Compound, Space group, Functional, Volume [Å³ per atom]
Rh₂Co₄AlGa₅, "I4/mmm, No. 139", GGA-PBEsol, 12.1